Simulation summary

r²SCAN gives tetragonal ordered Si₀.₅Ge₀.₂₅Sn₀.₂₅ (P4̄m2) (-1.5% biaxial strain parallel to (001)) an energy relative to the unstrained cell of 4.772 meV/atom and a mean in-plane stress, positive in tension of -2.100 GPa.

GGA-PBEsol predicts that rhombohedral NaNCO (R3m) (-1% biaxial strain parallel to (112̄0)) has an energy relative to the unstrained cell of 0.744 meV/atom and a mean in-plane stress, positive in tension of -0.676 GPa.

GGA-PBEsol gives zinc-blende BP (uniaxial strain ε = -1% along [111]) an energy relative to the unstrained cell of 1.677 meV/atom and a uniaxial stress, positive in tension of -4.199 GPa.

MS2 gives trigonal GaBP₂ (P3m1) ((0001)-plane biaxial strain: +3%, cell clamped out of plane) an energy relative to the unstrained cell of 22.33 meV/atom and a mean in-plane stress, positive in tension of 7.191 GPa.